First-principles data

crystal; system; functional; remark; stable charge state across the band gap of bixbyite In₂O₃ [e]
near-interface O vacancy with S incorporated in an amorphous Al₂O₃/bixbyite In₂O₃(001) stack; 0.0 Å deep in bixbyite-phase In₂O₃, relative to interface 1; DFT-r2SCAN; "one site in one model; shallow levels aren't counted"; 0.00